compound	space group	system	theory	remark	result
amorphous InGaZnO4 of low density (5.53 g/cm³)	-	O atom (bonded to 2 In and 1 Ga; 2.77 Å from the defect) at an O vacancy holding one H (charge +1; as H on metal; the missing O was bonded to 1 In and 2 Ga; nearest metals Ga at 1.8 Å, Ga at 1.8 Å, In at 2.2 Å, Zn at 3.4 Å and In at 3.4 Å)	r²SCAN	such values missed their lab check; a learned potential made the glass; the sign means little, as η is near 1	¹⁷O QCC (C_Q) 3.99 MHz; asymmetry η_Q of the quadrupole coupling tensor 0.95
ordered Hf0.5Zr0.5O2	Pc	Hf-site vacancy, polar orthorhombic phase, Hf and Zr in alternate (001) planes, charge -1, spin 1/2, about C1 symmetry, nucleus: O with 1 O at 1.32 Å and 1 Zr at 2.42 Å, part of the defect and with the most spin	HSE06	the state is in doubt	p-orbital spin population in the atom's PAW sphere 0.511 electrons
Cu2O(100) with 5.6 bridging OH per nm² (a model of copper's native oxide)	-	reaction O-H* + Ru(C6H6)(chd) → O-Ru(chd)(C6H6·H)* (Ru(C6H6)(chd) = (benzene)(1,3-cyclohexadiene)ruthenium), 1.43 nm² cell, gas at 10 Pa	transition-state theory on rev-vdW-DF2//r2SCAN+rVV10	this method missed its lab check on sticking probabilities; a lower path may exist; the product can fall back, so it assumes a further step that takes 1 s; with estimated vibrations	log10(r_net / s⁻¹) per site at 150 °C, competing reactions neglected -19.3; log10(r_net / s⁻¹) per site at 250 °C, competing reactions neglected -18.2; log10(r_net / s⁻¹) per site at 350 °C, competing reactions neglected -17.4; log10(r_net / s⁻¹) per site at 450 °C, competing reactions neglected -16.8
Ti(NMe2)4 adsorbed on Ru(0001), with a quarter layer of O in hcp hollows (2×2)	-	associative (non-dissociative) adsorption at 0.99 nm⁻²	r2SCAN+rVV10	-	minimum N-Ru distance between adsorbate N and surface Ru 2.22 Å; minimum Ti-O distance between adsorbate Ti and surface O 1.97 Å; largest Δr(Ti–N) upon adsorption 0.235 Å; largest Δr(C–N) upon adsorption 0.024 Å; largest Δr(C–H) upon adsorption 0.016 Å
amorphous Al2O3 with 7.2 OH per nm²	-	C atom (bonded to 3 H and N; C-N 1.48 Å; one of 7 alike) of intact adsorbed Mo(NMe2)4, coverage 0.90 per nm²	r2SCAN ΔSCF on r2SCAN+rVV10 geometries	its lab check passed, but had no case like this; one small patch, and a learned potential made the glass; the surface is metastable, as it has a lower form; at best metastable, as a reacted form is lower	C 1s core-level binding energy (CLBE, from the surface's pre-adsorption vacuum level, aligned to one measured peak) 290.71 eV
decomposition of adsorbed HCOOH to adsorbed HCO and adsorbed OH on the Rh(111) surface	-	-	RPBE//rev-vdW-DF2	-	barrier height from the adsorbed reactant to the transition state 0.79 eV; transition-state energy referenced to the vapour-phase reactant 0.71 eV
cubic Y2O3	Ia-3	vacancy of Y, charge +2, spin 3/2, on the Y site with 6 O at a mean 2.28 Å, about C2 symmetry, nucleus: Y with 6 O at 2.18 to 2.62 Å, 4.75 Å from the atom with the most spin, mean of 2 alike	r2SCAN on HSE06 geometries	the state is in doubt; the ground state is unsure; the isotropic part lacks core polarization	A_iso(⁸⁹Y) 0.60 MHz; anisotropic ⁸⁹Y hyperfine parameter b (A∥ = a + 2b) -0.07 MHz
amorphous phase of In-Ga-Zn-O with 2:1:1 cation stoichiometry	-	In atom (bonded to 5 O; 3.65 Å from the defect) at an O vacancy holding one H (charge +1; as H on metal; the missing O was bonded to 1 In and 2 Ga; nearest metals Ga at 1.8 Å, In at 2.0 Å, Ga at 2.7 Å, Zn at 3.2 Å and In at 3.3 Å)	HSE06 on r2SCAN geometries	such values missed their lab check, which had only other elements; a learned potential made the glass	C_Q (e²qQ/h) of ¹¹⁵In 281 MHz
H migration toward the interior of NiSi at its Ni/Si-terminated (010) facet	-	axes b < a < c, 1.7 H atoms/nm², from its most stable site on the surface to that up to 2.15 Å deep, no tunneling	rev-vdW-DF2 + harmonic transition-state theory	not checked against measurements	base-10 logarithm of the rate constant in s⁻¹ at 200 °C -0.7; base-10 logarithm of the rate constant in s⁻¹ at 300 °C 1.7; base-10 logarithm of the rate constant in s⁻¹ at 400 °C 3.4
SiH3SiH2SiH2 adsorbate on a tetragonal MoSi2(112) slab with Si termination and a pre-existing O adlayer of 12.1 atoms nm⁻²	-	slab area 1.24 × 10⁻¹⁴ cm² per cell	rev-vdW-DF2	the surface itself rearranges; the layer has a lower arrangement that the search missed; may include a further rebuilding of the surface	q_Bader(ads) 0.06 e; ΔΦ_ads -0.55 eV; highest harmonic wavenumber of the adsorbate 2193 1/cm
symmetric Σ11(113) grain boundary with a [1-10] tilt axis in fcc Cu	-	-	PBEsol + Landauer transport	the same calculation in r2SCAN missed its lab check	area-specific resistance 0.0650 fΩ m²; mean electron reflection probability 6.88 %; area-normalised Landauer conductance, G/A 1.058 ×10¹⁵ S/m²
clean W(110)	-	full inhibitor layer of octylphosphonic acid (bound by OctPO3H2 → PC8H18O3* + ½ H2), 1.48 nm² supercell, coverage of 5.4 molecules/nm²	r2SCAN+rVV10	its electronic state is in doubt; some protons have moved	fraction of surface area covered by the molecules' vdW spheres 1; maximum pinhole diameter 0.2 Å; average adsorbate height above the surface (to the top atom of each molecule) 14.0 Å
reaction 3 NiCp(NO)(g) + AlCl3(g) + 21/2 H2(g) → Ni3Al(s) + 3 CpH(g) + 3 HCl(g) + 3 NH3(g) + 3 H2O(g)	-	-	ωB97M(2) with measured sublimation enthalpies and rev-vdW-DF2's formation energy of the solid	the same calculation in ωB97M-V missed its lab check	reaction enthalpy at 298 K -6.64 eV
BF3 adsorbed on bare NiAl(110)	-	coverage 1.08 per nm², intact	r2SCAN+rVV10	-	distortion energy of the surface on adsorption 0.11 eV; deformation energy of the adsorbate 3.15 eV; interaction energy of the strained adsorbate and surface in the distortion/interaction analysis -3.62 eV; nonlocal correlation contribution to the adsorption energy (dispersion) -0.23 eV; change in zero-point energy upon adsorption -0.03 eV; highest harmonic vibrational frequency of the adsorbate 1225 1/cm
ZnF2(110) facet	-	reaction Zn* + 2 F* + CH4(g) → Zn vacancy + ZnF(CH3)(g) + HF(g) at a top Zn atom (originally bonded to 5 F), periodic surface cell, 1.65 nm² in area	RPBE//r2SCAN+rVV10	r2SCAN+rVV10 missed its lab check on which materials etch	overall reaction energy, normalised to the number of atoms removed 2.40 eV
the gas-phase dissociative ionization e⁻ + SiH2(py) → SiH2⁺ + pyridine + 2 e⁻	-	py: pyridine	ωB97M-V//ωB97X-D3(BJ)	not checked against measurements	thermodynamic threshold energy at 0 K 10.28 eV
Si(110) surface with all other sites capped by H	-	band of the bend of SiH bonded to three Si (4 modes per cell) at the reacting site after the step SiH3CH3(g) → SiH2CH3* + H* (at two bonded surface atoms (bare Si and bare Si)), computational cell 1.3 nm² in area	PBEsol	the product may have lower forms	intensity-weighted mean harmonic frequency 601 1/cm
Heusler SnNi2Mg	-	-	RPBE + Boltzmann transport with electron-phonon scattering	the same calculation in r2SCAN missed its lab check on Hall coefficients for a constant mean free path	ordinary low-field Hall coefficient R_H at 295 K (negative for electrons) 0.410 ×10⁻¹⁰ m³/C; Hall mobility limited by electron-phonon scattering at T = 295 K 4.2 cm²/Vs
amorphous phase of In-Ga-Zn-O with 1:1:2 cation stoichiometry	-	O atom (bonded to 2 In and 2 Zn; 2.69 Å from the defect) at interstitial H (charge +1; as a hydroxyl; nearest metals Ga at 2.4 Å, Zn at 2.5 Å, Zn at 2.6 Å, Zn at 2.8 Å and Ga at 2.9 Å)	r²SCAN	such values missed their lab check; a learned potential made the glass	¹⁷O QCC (C_Q) -1.88 MHz; asymmetry η_Q of the quadrupole coupling tensor 0.70
hafnia	Pca21	O-site vacancy, charge -1, spin 1/2, on the O site with 4 Hf at a mean 2.18 Å, about C1 symmetry, nucleus: Hf with 6 O at 2.05 to 2.23 Å, 3.22 Å from the atom with the most spin	HSE06	hardly checked against measurements for such a metal; the electron may be partly the host's own; the orbital term is left out, and may be large; the isotropic part lacks core polarization	¹⁷⁷Hf principal hyperfine coupling constant (smallest in magnitude) 2.00 MHz; intermediate-magnitude principal value of the ¹⁷⁷Hf hyperfine tensor -4.72 MHz; ¹⁷⁷Hf HFC principal value A_ii (greatest in magnitude) 16.1 MHz
an O vacancy in amorphous In-Zn oxide (In:Zn = 5:1)	-	mean over samples	HISS	a learned potential made the glass; not checked against measurements; some of its traps are shallow in r2SCAN, and may ionise in a larger cell	CTL (+2/0) depth from the CBM, most stable site at each charge -0.35 eV
amorphous phase of In-Ga-Zn-O with 1:2:1 cation stoichiometry	-	Ga atom (bonded to 4 O; to 5 O without the defect; 2.45 Å from the defect) at an O vacancy holding two H (charge +2; as one H on metal and a hydroxyl; the missing O was bonded to 1 Ga and 3 Zn; nearest metals Zn at 1.8 Å, Zn at 1.9 Å, Zn at 2.1 Å, Ga at 2.4 Å and In at 3.4 Å)	r²SCAN	such values missed their lab check; a learned potential made the glass	⁷¹Ga quadrupole coupling constant (C_Q) 13.9 MHz; asymmetry η_Q of the quadrupole coupling tensor 0.84
HCHO adsorbed on hydroxylated α-quartz SiO2(0001) with 9.7 geminal OH groups per nm²	-	coverage 0.70 per nm², reacted: CH3O2 (with OH from the surface, on Si)	rev-vdW-DF2//r2SCAN+rVV10	the same calculation in r2SCAN+rVV10 missed its lab check; other products may be lower	reactive adsorption energy E_ads vs. gas-phase adsorbate (more negative = stronger binding) -0.70 eV
gallium antimonide	F-43m	N_Sb at the (111) intrinsic stacking fault, net charge 0 e	r²SCAN	-	QTAIM charge of N in the site adjacent to the fault plane -1.48 e; d_min(N–X) at the site nearest the fault plane, X = any neighboring atom 2.086 Å; nitrogen Bader net charge away from the fault (bulk-like site) -1.47 e; nearest-neighbor distance of N far from the fault 2.085 Å; ΔV_rel at a site remote from the fault plane -46.9 Å^3